reduced-density amorphous InGaZnO4 (ρ = 5.24 g cm⁻³), Ga atom (neighbours O at 1.82, 1.86 and 1.94 Å; H at 1.62 Å; nearest metal Ga at 2.94 Å; 1.62 Å from the defect) at interstitial H (charge -1; as H on metal; nearest metals Ga at 1.6 Å, Zn at 1.8 Å, Ga at 3.0 Å, Zn at 3.2 Å and Ga at 3.3 Å) | HSE06 ΔSCF on r²SCAN geometries (remark: not checked against measurements; a learned potential made the glass; usually not the lowest form at this charge; without the cell's charged background, about 0.2 eV higher per unit of positive charge) | Ga 2p XPS binding energy shift vs. the mean over Ga atoms in the defect-free film 0.00 eV